DFT results

Calculations on NbAgGe2 (space group P4/nmm) with AM05 yield a volume of 16 Å³ per atom.